{"formula": "theta-Al2O3", "case": "vacancy–H defect pair (Va_O–H_i), charge 0, spin 1/2, on the O site with 3 Al at a mean 1.79 Å, about Cs symmetry, nucleus: O with 3 Al at 1.76 to 1.87 Å, 3.07 Å from the atom with the most spin", "xc": "r2SCAN on HSE06 geometries", "remark": "this charge is never the stable one", "¹⁷O quadrupole coupling constant [MHz]": 2.99, "Voronoi atomic spin population ρ [electrons]": 0.025}
{"formula": "beta-Ga2O3", "sg": "C2/m, No. 12", "case": "Pt replacing Ga (Pt_Ga), charge 0, spin 1/2, on the Ga site with 6 O at a mean 2.00 Å, about C1 symmetry, nucleus: O with 2 Ga at 1.81 to 1.89 Å and 1 Pt at 2.23 Å, 2.23 Å from the atom with the most spin", "xc": "r2SCAN on HSE06 geometries", "¹⁷O quadrupole coupling constant [MHz]": 4.75, "Voronoi atomic spin population ρ [electrons]": 0.168}
{"formula": "monoclinic HfO2", "case": "Mg–Nb defect pair (Mg_Hf–Nb_Hf), charge -2, spin 1/2, about C1 symmetry, nucleus: O with 1 Nb at 1.92 Å, 1 Mg at 2.05 Å and 1 Hf at 2.08 Å, 1.92 Å from the atom with the most spin", "xc": "r2SCAN on HSE06 geometries", "¹⁷O quadrupole coupling constant [MHz]": 2.05, "Voronoi atomic spin population ρ [electrons]": 0.029}